First-principles data

compound & system & functional & remark & result \\
\hline
K atom inserted into amorphous Ru$_{70}$Ta$_{30}$ & relaxed from the largest voids, mean over sites & RPBE on r²SCAN geometries & not checked against measurements; a learned potential made the glass; other atoms move most in some hops & solution energy at the transition state of the lowest-barrier hop (bulk K reference) 6.96 eV \\
an extra Ti atom in amorphous Ta50Si20N30 & relaxed from the largest voids, mean over sites & PBEsol on r²SCAN geometries & the same calculation in r2SCAN missed its lab check; a learned potential made the glass; an estimate, as the glass settled further at some sites; other atoms move most in some hops; single hops understate the barrier to diffusion & solution energy at the transition state of the lowest-barrier hop (bulk Ti reference) 0.92 eV \\
Mg atom inserted into amorphous Ru$_{72}$B$_{28}$ & relaxed from the largest voids, mean over sites & PBEsol on r²SCAN geometries & not checked against measurements; a learned potential made the glass; other atoms move most in some hops & solution energy at the transition state of the lowest-barrier hop (bulk Mg reference) 3.01 eV \\
an extra Sb atom in amorphous TaN & relaxed from the largest voids, mean over sites & RPBE on r²SCAN geometries & the same calculation in r2SCAN missed its lab check; a learned potential made the glass; an estimate, as the glass settled further at some sites; single hops understate the barrier to diffusion & solution energy at the transition state of the lowest-barrier hop (bulk Sb reference) 5.08 eV \\
Sn atom inserted into amorphous Ru$_{72}$B$_{28}$ & relaxed from the largest voids, mean over sites & PBEsol on r²SCAN geometries & not checked against measurements; a learned potential made the glass; other atoms move most in some hops & solution energy at the transition state of the lowest-barrier hop (bulk Sn reference) 3.21 eV \\
an extra Ag atom in amorphous W2N & relaxed from the largest voids, mean over sites & r²SCAN & this method missed its lab check; a learned potential made the glass; other atoms move most in some hops; the glass settled further at some sites; an estimate, as the glass settled further at some sites; single hops understate the barrier to diffusion & solution energy at the transition state of the lowest-barrier hop (bulk Ag reference) 3.32 eV \\